{"formula": "Na4Pt7Ga6", "sg": "Im-3m", "case": "(111) surface", "xc": "r2SCAN", "E_surf [J/m2]": 0.98}
{"formula": "(110) NbReO₆ surface", "sg": "P-1, triclinic", "xc": "HSE06, as a correction to r2SCAN+rVV10", "HSE06 ionization potential [eV]": 9.28, "HSE06 electron affinity of the most stable surface [eV]": 6.89}
{"formula": "Nd2Ir", "sg": "Pnnm", "xc": "r2SCAN", "remark": "4f moments left out", "magnetization M [μ_B/atom]": 0.00}
{"formula": "Sc₆Mg₂B₈F", "sg": "P-3m1, trigonal", "xc": "r2SCAN", "formation energy from the elements [eV per atom]": -0.94}
{"formula": "Mg₃BeGa₅", "sg": "P321, trigonal", "xc": "r2SCAN", "density ρ [g/cm^3]": 4.61, "cohesive energy per atom [eV per atom]": 2.66, "electronic density of states at the Fermi level N(EF) [per eV per atom]": 0.175}
{"formula": "SrPd₇BrF₁₅", "sg": "R3, rhombohedral", "xc": "r2SCAN0", "cell volume per atom [Å³/atom]": 13.6}
{"formula": "Sr₂ZnN₂", "sg": "I4/mmm, tetragonal", "xc": "r2SCAN+rVV10", "theoretical Eg^dir [eV]": 1.11}
{"formula": "AuGe₇V₁₆O₄₈", "sg": "P1, triclinic", "xc": "r2SCAN+U", "remark": "the magnetic order is undecided", "magnetization M [μ_B/atom]": 0.01}